Within GFN1-xTB (tight binding), a 2D form of ordered Zr0.25Ti0.75Se2 (remark: doubtful: the cell and its end members may not have kept one structure) is found to have a mixing enthalpy ΔH_mix with respect to TiSe2 and ZrSe2 in the same 2D structure of -54.42 meV atom⁻¹.